DFT results

According to hybrid DFT (HSE06), CsIF4 (I4/mcm) has a calculated bandgap energy of 4.66 eV. At the DFT (r2SCAN) level, Nb4CrSi3 (I4/mcm) shows a volume of 15.3 Å3/atom. According to r2SCAN+U, ordered Sr0.5Ca2.5Mn2GaO8 (Pm) has a worst-axis ρ_0λ of 136 ×10⁻¹⁶ Ω m² and a transport spin polarization of 100 %. At the DFT (r2SCAN) level, CrMn3Pt12 (P4/mmm) shows a Cr local moment of 2.97 μ_B. According to DFT (r2SCAN), Na6Be8O11 (P-1) has an electron effective mass m_n* (density of states) of 0.59 mₑ, a conduction-band effective DOS at 300 K of 1.1e+19 per cm³, a CB1–CB2 separation of 2.37 eV, a hole eff. mass of 4.9 mₑ, a m_dh* of 8.7 mₑ and a valence-band effective DOS at 300 K of 6.4e+20 per cm³. At the DFT (r2SCAN) level, LaY6In (P4/mmm) shows a log-log slope of magnetic moment versus volume of 0.81 and a modulus of hydrostatic compression of 39.6 GPa. According to DFT (r2SCAN), SrCaSn3 (Cmcm) has a Sr 4d projected DOS at the Fermi level (states/eV per Sr atom) of 0.23, a Ca 3d projected DOS at the Fermi level (states/eV per Ca atom) of 0.21, a Sn 5s projected DOS at the Fermi level (states/eV per Sn atom) of 0.040 and a Sn 5p projected DOS at the Fermi level (states/eV per Sn atom) of 0.26. At the r2SCAN+rVV10 level, C9H14N2O2 (P-1) shows an average QTAIM charge of C of 0.42 e, an average QTAIM charge of H of 0.10 e, an average QTAIM charge of O of -1.25 e and an average QTAIM charge of N of -1.31 e.